DFT results

When orthorhombic intermetallic Fe2Ir (space group Cmcm) is calculated with G₀W₀@PBEsol, the G0W0/PBEsol hot-electron lifetime at 2 eV is 2.5 fs, the electron λ_inel (2 eV, G₀W₀ on PBEsol) is 1.1 nm, the electron λ_inel (5 eV, G₀W₀ on PBEsol) is 1.2 nm, the quasihole lifetime at 2 eV from one-shot GW on top of PBEsol is 3.7 fs, the hole IMFP at 2 eV from PBEsol-based G0W0 is 0.7 nm and the ratio of majority-spin to minority-spin electron inelastic mean free paths at 2 eV (G0W0 on PBEsol) is 10.9.
When B2 zirconium cobalt (start: PBEsol) is calculated with G₀W₀@PBEsol, the G0W0/PBEsol hot-electron lifetime at 2 eV is 4.5 fs, the electron λ_inel (2 eV, G₀W₀ on PBEsol) is 2.3 nm, the quasihole lifetime at 2 eV from one-shot GW on top of PBEsol is 4.1 fs, the hole IMFP at 2 eV from PBEsol-based G0W0 is 0.8 nm and the electron λ_inel (5 eV, G₀W₀ on PBEsol) is 0.7 nm.
We ran G₀W₀@PBEsol on hexagonal AlB2 (aluminum diboride) (space group P6/mmm) (start: PBEsol) and found that its G0W0/PBEsol hot-electron lifetime at 2 eV is 18.2 fs, its electron λ_inel (2 eV, G₀W₀ on PBEsol) is 23.0 nm, its quasihole lifetime at 2 eV from one-shot GW on top of PBEsol is 22.9 fs, its hole IMFP at 2 eV from PBEsol-based G0W0 is 25.1 nm and its electron λ_inel (5 eV, G₀W₀ on PBEsol) is 4.1 nm.
When MgAlB4 (space group P6/mmm) (start: PBEsol) is calculated with G₀W₀@PBEsol, the G0W0/PBEsol hot-electron lifetime at 2 eV is 13.2 fs, the electron λ_inel (2 eV, G₀W₀ on PBEsol) is 14.8 nm, the quasihole lifetime at 2 eV from one-shot GW on top of PBEsol is 9.8 fs, the hole IMFP at 2 eV from PBEsol-based G0W0 is 9.3 nm and the electron λ_inel (5 eV, G₀W₀ on PBEsol) is 3.3 nm.
We ran G₀W₀@PBEsol on rhombohedral Lu2AsTe (space group R-3m) (start: PBEsol) and found that its G0W0/PBEsol hot-electron lifetime at 2 eV is 6.7 fs, its electron λ_inel (2 eV, G₀W₀ on PBEsol) is 3.1 nm, its quasihole lifetime at 2 eV from one-shot GW on top of PBEsol is 17.8 fs, its hole IMFP at 2 eV from PBEsol-based G0W0 is 9.3 nm and its electron λ_inel (5 eV, G₀W₀ on PBEsol) is 0.9 nm.
We ran G₀W₀@PBEsol on TiTaC2 (space group I41/amd) (start: PBEsol) and found that its G0W0/PBEsol hot-electron lifetime at 2 eV is 6.3 fs, its electron λ_inel (2 eV, G₀W₀ on PBEsol) is 2.2 nm, its quasihole lifetime at 2 eV from one-shot GW on top of PBEsol is 12.1 fs, its hole IMFP at 2 eV from PBEsol-based G0W0 is 8.5 nm and its electron λ_inel (5 eV, G₀W₀ on PBEsol) is 1.0 nm.
We ran G₀W₀@PBEsol on tetragonal intermetallic Y2MgAu6 (space group I4/mmm) (start: PBEsol) and found that its G0W0/PBEsol hot-electron lifetime at 2 eV is 9.6 fs, its electron λ_inel (2 eV, G₀W₀ on PBEsol) is 4.2 nm, its quasihole lifetime at 2 eV from one-shot GW on top of PBEsol is 11.2 fs, its hole IMFP at 2 eV from PBEsol-based G0W0 is 5.3 nm and its electron λ_inel (5 eV, G₀W₀ on PBEsol) is 0.9 nm.
We ran G₀W₀@PBEsol on hexagonal Ta5CN4 (space group P-6m2) (start: PBEsol) and found that its G0W0/PBEsol hot-electron lifetime at 2 eV is 15.6 fs, its electron λ_inel (2 eV, G₀W₀ on PBEsol) is 8.0 nm, its quasihole lifetime at 2 eV from one-shot GW on top of PBEsol is 4.6 fs, its hole IMFP at 2 eV from PBEsol-based G0W0 is 1.2 nm and its electron λ_inel (5 eV, G₀W₀ on PBEsol) is 1.3 nm.
When rhombohedral Sc2NS (space group R-3m) (start: PBEsol) is calculated with G₀W₀@PBEsol, the G0W0/PBEsol hot-electron lifetime at 2 eV is 4.5 fs, the electron λ_inel (2 eV, G₀W₀ on PBEsol) is 1.5 nm, the quasihole lifetime at 2 eV from one-shot GW on top of PBEsol is 19.1 fs, the hole IMFP at 2 eV from PBEsol-based G0W0 is 7.8 nm and the electron λ_inel (5 eV, G₀W₀ on PBEsol) is 0.4 nm.
We ran G₀W₀@PBEsol on tetragonal intermetallic Fe8Co3Ga (space group P4/mmm) (start: PBEsol) and found that its G0W0/PBEsol hot-electron lifetime at 2 eV is 3.2 fs, its electron λ_inel (2 eV, G₀W₀ on PBEsol) is 1.0 nm, its quasihole lifetime at 2 eV from one-shot GW on top of PBEsol is 4.2 fs, its hole IMFP at 2 eV from PBEsol-based G0W0 is 0.5 nm, its electron λ_inel (5 eV, G₀W₀ on PBEsol) is 0.9 nm and its ratio of majority-spin to minority-spin electron inelastic mean free paths at 2 eV (G0W0 on PBEsol) is 23.4.
When Fe3Ni (space group Fm-3m) is calculated with G₀W₀@PBEsol, the G0W0/PBEsol hot-electron lifetime at 2 eV is 2.7 fs, the electron λ_inel (2 eV, G₀W₀ on PBEsol) is 0.9 nm, the electron λ_inel (5 eV, G₀W₀ on PBEsol) is 1.0 nm, the quasihole lifetime at 2 eV from one-shot GW on top of PBEsol is 3.2 fs, the hole IMFP at 2 eV from PBEsol-based G0W0 is 0.5 nm and the ratio of majority-spin to minority-spin electron inelastic mean free paths at 2 eV (G0W0 on PBEsol) is 30.9.
We ran G₀W₀@PBEsol on orthorhombic intermetallic Mn2Fe3Ni3 (space group Pmm2) and found that its G0W0/PBEsol hot-electron lifetime at 2 eV is 2.9 fs, its electron λ_inel (2 eV, G₀W₀ on PBEsol) is 0.7 nm, its electron λ_inel (5 eV, G₀W₀ on PBEsol) is 0.9 nm, its quasihole lifetime at 2 eV from one-shot GW on top of PBEsol is 2.8 fs, its hole IMFP at 2 eV from PBEsol-based G0W0 is 0.4 nm and its ratio of majority-spin to minority-spin electron inelastic mean free paths at 2 eV (G0W0 on PBEsol) is 30.1.
We ran G₀W₀@PBEsol on cubic intermetallic Fe2CoIr (space group Fm-3m) and found that its G0W0/PBEsol hot-electron lifetime at 2 eV is 2.1 fs, its electron λ_inel (2 eV, G₀W₀ on PBEsol) is 1.5 nm, its electron λ_inel (5 eV, G₀W₀ on PBEsol) is 1.1 nm, its quasihole lifetime at 2 eV from one-shot GW on top of PBEsol is 4.4 fs, its hole IMFP at 2 eV from PBEsol-based G0W0 is 0.8 nm and its ratio of majority-spin to minority-spin electron inelastic mean free paths at 2 eV (G0W0 on PBEsol) is 17.8.